PET-OMat-S (machine-learned potential) run on PtAu5 in Cmmm, No. 65 finished: average volume per atom = 17.5 A^3/atom
optPBE-vdW run on Ta2W2MoS10, neutral Ta-on-W antisite (site 1 of 2) in a sheet, 30-atom cell, from the pure elements (remark: doubtful: it includes the strain energy of another functional's geometry) finished: E_f = -0.59 eV
PET-OMat-S (machine-learned potential) run on CoPt2Cu in R3m, No. 160 (remark: without LO-TO splitting) finished: highest phonon wavenumber at q = 0 (without LO–TO splitting) = 262 cm-1
HSE run on Y2ZnAl in Fm-3m, (110) surface, 10.0 Å film finished: calculated Eg = 0.00 eV
GGA-PBEsol run on W2Au10ZnPd3 in Amm2 finished: average volume per atom = 16.1 A^3/atom
r²SCAN run on TiAl3Ir4Co16 in P-43m (remark: doubtful) finished: mass per unit volume = 10.58 g/cm³, average nearest-neighbor distance ⟨dNN⟩ = 2.451 angstrom, a-axis lattice constant = 6.610 angstrom, mean separation ⟨d⟩ between titanium and its 16 closest neighbors = 2.772 angstrom, mean separation ⟨d⟩ between aluminum and its 16 closest neighbors = 2.768 angstrom
GGA-PBEsol run on Hf4CN in I41md, (100) surface, 7.5 Å film finished: work function Φ = 3.56 eV
GGA-PBEsol run on BeCdSe2 in Pna2_1, No. 33 finished: speed of sound (shear waves, polycrystal) = 2.301 km s⁻¹, θD^el = 274.6 K
rVV10 run on InGaSTe in P-3m1, No. 164 finished: elastic modulus C44 = 10.07 GPa, Poisson's ratio νH in the Hill approximation = 0.295
GGA-PBEsol run on Zr3Ta4C7 in P-1, No. 2, neutral vacant C site (site 2 of 4), 42-atom cell finished: near-Fermi-level density of states (DOS, window half-width ≈ 0.4 eV) = 0.249 states/eV per atom
HSE run on Zr2PdAu3 in P4mm, No. 99, neutral Zr-on-Au antisite (next to 5 Au and 5 Zr), 24-atom cell, from the pure elements (remark: doubtful: it includes the strain energy of another functional's geometry) finished: E_f = 2.40 eV
r²SCAN run on Fe6CoNi3 in P4mm, No. 99, Pt substituting for Ni (site 3 of 3), 16.7% Pt finished: a-axis lattice constant = 2.541 angstrom, c-axis length = 18.11 angstrom, average distance from the dopant site to its 12 nearest neighbors = 2.587 angstrom, ΔV_atom/V_atom = 2.742 %
r²SCAN run on HfNi2Si2 in I4/mmm, Mn substituting for Ni, 1 in 10 finished: a-axis lattice constant = 3.725 angstrom, c-axis length = 9.637 angstrom, average distance from the dopant site to its 4 nearest neighbors = 2.250 angstrom, ΔV_atom/V_atom = 0.245 %
HSE run on Ti3CrN4 in Pmmm, No. 47 finished: near-Fermi-level density of states (DOS, window half-width ≈ 0.4 eV) = 0.261 states/eV per atom, spin polarisation of the electronic states near the Fermi level = -4.85 %, largest local magnetic moment (spin contribution) = 2.465 μ_B
r²SCAN run on Zr3NO in R-3, No. 148, neutral vacant Zr site, 30-atom cell finished: mean outward relaxation of the nearest neighbours around the defect = 0.127 angstrom, displacement d_max of the most displaced host atom = 0.209 angstrom
r²SCAN run on Li4Nb4S7O in Cm, No. 8 finished: hole eff. mass (directional harmonic avg.) = 0.667 m0, energy relative to the composition-weighted average of LiNbO2 and LiNbS2 in their P63/mmc forms = 61.00 meV per atom